compound & space group & theory & volume per atom [Å³/atom] \\
\hline
Ta$_{3}$V$_{4}$Sn$_{3}$C$_{5}$ & R3m & r²SCAN & 13 \\
BeGeSi$_{2}$As$_{2}$ & Cmc2$_{1}$ & r²SCAN & 20 \\
HgCdBe3Se5 & C2221 & r²SCAN+rVV10 & 21 \\
Cs$_{2}$Mg$_{2}$PtTiSb$_{2}$O$_{12}$ & P312 & r²SCAN & 17 \\